Calculated properties

VNi2Al [Fm-3m] | r2SCAN+rVV10 | near-Fermi-level density of states (DOS, window half-width ≈ 0.2 eV) 0.826 states/eV per atom | average band velocity magnitude at E_F 2.576 10⁵ m/s